SevenNet-0 (machine-learned potential) gives Ni3Rh4 (space group Cm, monoclinic) (P = 5 GPa) a volume of 13 Å³ per atom.